Within harmonic transition-state theory on optB88-vdW//rev-vdW-DF2, the reaction Ru(C6H6)(tmm)* → Ru(CH2C(CH)CH2)(C6H6)* + H* on Ru(0001) precovered with 12.6 O per nm² (1.59 nm² cell, tmm: trimethylenemethane) (remark: the same calculation in rev-vdW-DF2 missed its lab check on clean surfaces' barriers; includes a transfer of charge that depends on the cell, and is probably overstated; the barrier may be too low, as DFT didn't follow the whole path) is found to have a log10 k_fwd (s⁻¹) at 200 °C of -0.1, a log10 k_fwd (s⁻¹) at 300 °C of 2.0 and a log10 k_fwd (s⁻¹) at 400 °C of 3.5. Within B3LYP-D4/C-PCM, the fifth transition state in the aqueous cleavage of the Si-N bond of Si(NH2)2(OH)-NHSiH3 (a cluster model of silicon nitride) by water (helped by H2SO4) (3 further explicit waters, etchant at 1 mol/L, its parts already together, associative path; at this point: Si-N breaks) is found to have a Si-N bond distance (bond to the leaving group) of 3.219 Å and a magnitude of the imaginary frequency ν‡ of 73 cm^-1. Within ωB97X-D3(BJ), the protolytic elimination of HBr from TiBr4 + CH3OH to form Ti(CH3O)Br3 in the gas phase is found to have a r_Ti–O (new bond in product 1) of 1.71 Å, a Ti–O Mayer bond order in the first product (new bond) of 1.18, a net atomic charge of Ti in the first product by Hirshfeld partitioning of 0.40 e, a length of the newly formed H–Br bond in the second product of 1.42 Å and a Mayer bond index for the H-Br bond formed in the second product of 0.99. the gas-phase electron-impact dissociative ionization e + ReBr5 → ReBr4⁺ + Br + 2e was studied in r2SCAN-D4//ωB97X-D3(BJ) (remark: not checked against measurements), where its thermodynamic threshold energy at 0 K equals 9.82 eV.